α-ZrSi in Pnma, No. 62 | PBE | ΔE_f: -0.95 eV per atom [measured: formation enthalpy -37 kcal/mol, or -0.802 eV/atom (FeB type, 298 K)]
CoCu in P2/m, No. 10, (001) slab, film thickness 6.1 Å | PBEsol | DOS near E_F (about ±0.2 eV): 1.022 states/eV per atom | spin polarisation in the vicinity of the Fermi level: -67.90 % | largest atomic spin magnetic moment: 1.722 Bohr magnetons